Calculations on Ti2GeWN6 (space group R-3m) with r²SCAN yield a volume per atom of 11.5 Å3/atom.
Calculations on Mo₁₉O₄₈ (space group P1, no. 1) with r2SCAN+U yield a volume per atom of 18.0 Å3/atom.
With r2SCAN+U, we obtain for TiVSiO₅ (space group C2/c, no. 15) a largest local moment of 2.04 μB, a volume magnetization μ_0M of 0.00 T and an energy change from FM to the most stable non-FM ordering of -39 meV per magnetic atom.
With r2SCAN+U, we obtain for SrNdMnRuO₆ (space group P2₁, no. 4) a crystallographic density D_x of 6.64 g/cm³, an E_compound − E_competing phases of 15 meV/atom and a D(E_F) of 0.02 per eV per atom.
Calculations on BaFeN₂ (space group Cmce, no. 64) with r²SCAN yield a m_net per magnetic atom (spins free to rotate) of 0.00 μB.
Calculations on V₃Cu₂ (space group I4/mmm, no. 139) with r²SCAN yield a net magnetic moment μ of 0.00 μB per atom.
With the RPA on formation and cohesion (on r2SCAN's orbitals), we obtain for TiMo2N4 (space group Pbcn) a RPA cohesive energy of 6.05 eV per atom.
Calculations on the (101) surface of Ta2CN (space group I41/amd) with r²SCAN yield an E_surf of 1.88 J/m².
With the RPA on formation and cohesion (on r2SCAN's orbitals), we obtain for CaZr₃P₄ (space group R-3m, no. 166) a RPA cohesive energy of 5.52 eV per atom.
With HSE06, we obtain for Cs2ErInBr6 (space group C2/c) (remark: 4f levels left out) a calculated E_g of 4.17 eV.
Calculations on Al₂SnAs₂ (space group P3m1, no. 156) with r2SCAN+rVV10 yield a formation energy of -0.45 eV per atom.
Calculations on Zn₂FeV₃O₁₁ (space group P-1, no. 2) with r2SCAN+U yield a formation energy of -2.11 eV per atom.
Calculations on a GaAlS₃(110) slab (space group Cc, no. 9) with r²SCAN (remark: may be polar) yield an E_surf of 0.53 J/m².
With r²SCAN, we obtain for Sr3Ca2O5 (space group P21/m) a net magnetic moment μ of 0.00 μB per atom.
With HSE06, we obtain for HgW₃O₉ (space group P6₃cm, no. 185) a volume per atom of 14.1 Å3/atom.
Calculations on Ga2IrO6 (space group P321) with HSE06 yield a calculated E_g of 1.65 eV.